[TASK] Ta3B2 (P4/mbm), P substituting for B, 1 in 12: density of states within about 0.4 eV of the Fermi energy = 0.221 states/eV per atom
[DFT-LDA] MgCd3ZnTe5 (Cm), neutral Zn-on-Te antisite (next to 3 Cd and 1 Zn), 30-atom cell, from the pure elements (remark: doubtful): defect formation energy = 3.19 eV
[r²SCAN+SOC] Ga2Mo2Ti (P4/mbm, No. 127) (remark: doubtful: it includes the strain energy of another functional's geometry): formation energy from the elements = -0.28 eV atom⁻¹
[PBEsol+DMFT] In5Rh6Mn (Cmmm, No. 65): largest persistent d-electron local moment in the paramagnet = 4.141 Bohr magnetons, largest instantaneous d-electron local moment = 4.221 Bohr magnetons
[DFT-LDA] Ti4CrAlC2 (P-6m2), Mg substituting for Ti (site 1 of 2), 25% Mg: density of states within about 0.4 eV of the Fermi energy = 0.613 states/eV per atom, near-EF spin polarization = -2.99 %, total spin magnetic moment of the cell = 1.936 Bohr magnetons, largest local magnetic moment (spin contribution) = 1.813 Bohr magnetons
[PET-OMat-S (machine-learned potential)] Hf5Sc3P8 (R-3m, No. 166): Hill shear modulus = 74.37 GPa, polycrystalline Young's modulus (Hill) = 186.0 GPa, C11 = 218.4 GPa, C12 = 62.90 GPa, C13 = 90.82 GPa, C33 = 190.9 GPa
[DFT-LDA] 1T-ZrTe2 (P-3m1), Cr substituting for Zr, 1 in 9: density of states within about 0.4 eV of the Fermi energy = 0.331 states/eV per atom, near-EF spin polarization = 8.85 %, total spin magnetic moment of the cell = 2.628 Bohr magnetons, largest local magnetic moment (spin contribution) = 2.829 Bohr magnetons
[BEEF-vdW] Ti2MoHf2S5Se5 (Cm, No. 8) (remark: doubtful: it includes the strain energy of another functional's geometry): ΔE_mix vs. Cm Hf3Ti2S5Se5 and Cm Mo3Ti2S5Se5 = 35.16 meV/atom
[r2SCAN meta-GGA] SnTlCl3 (R3c, No. 161), neutral Sn-on-Tl antisite defect, calculated in a cell of 30 atoms: total spin magnetic moment of the cell = 1 Bohr magnetons, largest local magnetic moment (spin contribution) = 0.322 Bohr magnetons
[TM] USi3 (Pm-3m, No. 221), substitutional Lu impurity at the U site, on 1 of 8 sublattice sites: density of states within about 0.4 eV of the Fermi energy = 0.738 states/eV per atom
[HSE06 hybrid DFT] FeBaO6I (11-20) surface (P312, No. 149), 7.9 Å thick layer (remark: not the ground state): conduction band minimum below the vacuum level = 5.17 eV
[HSE06 hybrid DFT] Ru2CsAs2 (101) surface (I4/mmm, No. 139), 7.7 Å thick layer: work function Φ = 3.93 eV
[LAK] MoZr2B6 (P6/mmm, No. 191), neutral B interstitial, 27 atoms per supercell, pure elements as reference (remark: doubtful: it includes the strain energy of another functional's geometry): defect formation energy = 4.59 eV
[LDA (VWN)] RuCoV2 (P4/mmm, No. 123): density of states within about 0.4 eV of the Fermi energy = 1.347 states/eV per atom, near-EF spin polarization = 13.75 %, largest local magnetic moment (spin contribution) = 1.219 Bohr magnetons
[HSE06 hybrid DFT] ZnAu4LaMg2 (10-10) surface (R-3m, No. 166), 3.9 Å thick layer: density of states within about 0.2 eV of the Fermi energy = 0.375 states/eV per atom
[r²SCAN+rVV10] stannite Cu2CdGeSe4 (I-42m), As substituting for Ge, 1 in 5: total spin magnetic moment of the cell = 0.926 Bohr magnetons, largest local magnetic moment (spin contribution) = 0.096 Bohr magnetons
[optPBE-vdW] W5V3 (P4/mmm, No. 123), neutral W-site vacancy (next to 5 V and 9 W), supercell of 32 atoms, under vanadium-rich conditions (remark: doubtful: it includes the strain energy of another functional's geometry): defect formation energy = 3.50 eV
[DFT (PBEsol)] ordered Mg0.8Cd0.2Te (11-20) surface (R3m, No. 160), 4.6 Å thick layer: specific surface energy = 0.30 J m-2
[DFT (PBEsol)] WCuO4 (001) surface (P21/c, No. 14), 10.5 Å thick layer (remark: not the ground state): largest local magnetic moment (spin contribution) = 0.608 Bohr magnetons, density of states within about 0.2 eV of the Fermi energy = 0.399 states/eV per atom, near-EF spin polarization = 2.16 %
[HSE06 hybrid DFT] InGaTe2 (I4/mcm), (101) surface, 7.8 Å film: calculated Eg (direct) = 0.982 eV
[DFT (PBEsol)] ordered Cs0.5Na2.5As (Immm, No. 71): calculated band-gap energy = 0.00 eV
[HSE06 hybrid DFT] B5N3As2 (Cm, No. 8), substitutional Sb impurity at the As site (site 1 of 2), on 1 of 6 sublattice sites: calculated largest energy gap near the Fermi level = 0.430 eV, calculated energy gap between occupied and unoccupied states = 0.430 eV
[PET-MAD-S 1.6 (machine-learned potential)] RhMoZr2 (Fm-3m, No. 225): bulk modulus K = 145 GPa
[r2SCAN meta-GGA] InNi2Y (P63/mmc, No. 194), neutral Ni-on-In antisite defect, calculated in a cell of 32 atoms: average outward breathing displacement of the defect's nearest neighbours = -0.153 Å, greatest distance moved by any host atom = 0.161 Å
[r²SCAN+D3(BJ)-ATM] InCu2Lu2 (100) surface (P4/mbm, No. 127), 3.6 Å thick layer: work function Φ = 3.25 eV
[DFT (PBEsol)] CoSO4 (Pnma, No. 62), neutral Co-on-S antisite defect, calculated in a cell of 48 atoms (remark: not the ground state; doubtful): total spin magnetic moment of the cell = 21 Bohr magnetons, largest local magnetic moment (spin contribution) = 2.533 Bohr magnetons
[HSE06 hybrid DFT] CuPtRhNb (I-4m2, No. 119): calculated band-gap energy = 0.00 eV
[r2SCAN meta-GGA] GaZn8Mg3 (Cm, No. 8), neutral Mg-site vacancy (next to 1 Ga, 3 Mg and 12 Zn), 36 atoms per supercell, pure elements as reference: defect formation energy = 0.94 eV
[DFT (PBEsol)] Ge2Si7C (R3m), (11-20) surface, 3.7 Å film: E_vac − E_VBM = 4.74 eV
[DFT-LDA] Ga3Sc10As3 (P-62m, No. 189) (remark: doubtful: it includes the strain energy of another functional's geometry): formation energy from the elements = -0.93 eV atom⁻¹
[r2SCAN meta-GGA] Pb4MgS2Se3 (11-20) surface (R3m, No. 160), 4.2 Å thick layer (remark: doubtful: the cells may differ in a second way, such as a distortion that only some of them made, so their differences needn't come from the stated change): conduction band minimum below the vacuum level = 2.86 eV
[DFT (PBEsol)] Mn2CrSi (P4/mmm, No. 123): Debye characteristic temperature from elastic data = 636.5 K